{"formula": "ordered In0.25Al0.75As", "sg": "P-43m, #215", "case": "vanadium at the In position, ordered alloy, at the chemical-potential limit that minimizes the defect formation energy, μ_V = -1.33 eV and μ_In = -0.78 eV referenced to the elements", "xc": "r2SCAN with HSE06 band edges", "remark": "not checked against measurements", "charge-state 0 formation energy (E_F at the VB maximum) [eV]": 1.25, "charge-state -1 formation energy (E_F at the VB maximum) [eV]": 2.95, "charge-state -2 formation energy (E_F at the VB maximum) [eV]": 5.58, "formation energy with the Fermi level at midgap [eV]": 1.25}